CCHCHCC(C)O/Ir(111) adsorption system / rev-vdW-DF2 / shortest C–Ir bond length between adsorbate and surface: 2.00 Å / maximum C–C bond distance in the adsorbate: 1.51 Å / C–H bond distance in the adsorbate: 1.09 Å / C–O bond distance in the adsorbate: 1.22 Å